| Compound | System | Functional | Remark | Result |
|---|---|---|---|---|
| ZnEt2 adsorbed on GaN(10-10), with one NH2 on each top Ga and one H on each top N | coverage 1.01 per nm², intact | RPBE-D3//r²SCAN+rVV10 | not checked against measurements | adsorption energy, negative when adsorption is favourable -0.72 eV |
| amorphous oxide of Ga and Zn in the atomic ratio 2:1 | Ga atom (bonded to 4 O; 3.62 Å from the defect) at an O vacancy (charge 0; the missing O was bonded to 2 Ga and 1 Zn; nearest metals Ga at 1.5 Å, Ga at 1.7 Å, Zn at 2.6 Å, Zn at 3.2 Å and Ga at 3.6 Å) | LAK on r²SCAN geometries | such values missed their lab check; a learned potential made the glass | ⁷¹Ga NMR quadrupolar coupling parameter C_Q -6.7 MHz |